First-principles data

When the (001) surface of Ti15TaO32 (#115) (terminated by 4 O, with 4 Ti, 4 O, 4 O, 4 Ti, 4 O, 4 O and Ti3Ta beneath) is calculated with r2SCAN+U, the workfunction is 3.87 eV.
We ran r2SCAN on the (110) surface of Ti6Rh7Al16 (#225) (Ti2Al2-terminated, with 2 Al beneath) and found that its workfunction is 4.36 eV.
When the (101) surface of TbIrSi3 (#107) (Tb-terminated, with Si beneath) is calculated with r2SCAN, the workfunction is 2.70 eV.
When the (111) surface of Heusler Ru2VGa (terminated by a half layer of Ga, with Ru beneath) is calculated with r2SCAN, the workfunction is 4.56 eV.
When the (101) surface of ThAu2Si2 (#139) (Th-terminated, with Au beneath) is calculated with r2SCAN, the workfunction is 2.72 eV.
When the (010) surface of Ti4N3 (#65) (Ti2N2-terminated, with Ti2N beneath) is calculated with r2SCAN, the workfunction is 2.88 eV.
When the (010) surface of La2CP (#1) (terminated by 2 La, with CP beneath) is calculated with r2SCAN, the workfunction is 2.32 eV.
When the (001) surface of W2NiB2 (Immm) (ending in NiB2 over W) is calculated with r2SCAN, the workfunction is 5.21 eV.
When the (001) surface of SrAg2Sn2 (I4/mmm) (ending in half a plane of Sr over Sn) is calculated with r2SCAN, the workfunction is 2.91 eV.
We ran r2SCAN on the (001) surface of OsSbS (#14) (Sb-terminated, with S beneath) and found that its workfunction is 4.69 eV.
When the (0001) surface of Gd2Tl (#194) (Gd-terminated, with GdTl beneath) is calculated with r2SCAN, the workfunction is 2.45 eV.
We ran r2SCAN on the (101) surface of Ca5Si3 (#140) (Ca-terminated, with Si, Ca, Si, Ca and Si beneath) and found that its workfunction is 3.31 eV.